According to r2SCAN, orthorhombic magnesium dititanate [Cmc2₁] has an energy separation between the two highest valence bands of 0.07 eV.

At the r²SCAN+rVV10 level, Cs2SnAs2 [Ibam] shows an energy separation between the two highest valence bands of 0.25 eV.

According to r2SCAN, Sr2ZnWO6 [P21/c] has an energy separation between the two highest valence bands of 0.00 eV.

At the r2SCAN level, monoclinic Cs₃F₆KRb₂ [C2/m] shows an energy separation between the two highest valence bands of 0.00 eV.

At the r²SCAN+rVV10 level, monoclinic C₁₂H₂₂O₂ [P2₁] shows an energy separation between the two highest valence bands of 0.00 eV.

At the r2SCAN level, orthorhombic BaBi₂O₆ [Fddd] shows an energy separation between the two highest valence bands of 0.05 eV.

At the r2SCAN level, tetragonal AlInMoO₆ [P4₂nm] shows an energy separation between the two highest valence bands of 0.27 eV.

According to r2SCAN, triclinic AgScCr₂O₈·2H₂O [P-1] has an energy separation between the two highest valence bands of 0.80 eV.

At the r2SCAN level, monoclinic Ba₇N₁₆Sr₅W₄ [P2₁] shows an energy separation between the two highest valence bands of 0.00 eV.

According to r2SCAN, BiMg2VO6 [Cmcm] has an energy separation between the two highest valence bands of 0.03 eV.

According to r2SCAN, tetragonal CuKNa₄O₂S [P4/mmm] has an energy separation between the two highest valence bands of 0.00 eV.

At the r²SCAN+rVV10 level, trigonal AlH₄ [P-31m] shows an energy separation between the two highest valence bands of 0.00 eV.

According to r2SCAN, PbSbO2I [Cmcm] has an energy separation between the two highest valence bands of 0.32 eV.

According to r²SCAN+rVV10, NaLiCu2I4 [I-42m] has an energy separation between the two highest valence bands of 0.00 eV.

At the r²SCAN+rVV10 level, C12H12N4O8P2Zn2 [P21/c] shows an energy separation between the two highest valence bands of 0.00 eV.

At the r2SCAN level, orthorhombic GeO₈Sn₃ [Immm] shows an energy separation between the two highest valence bands of 0.61 eV.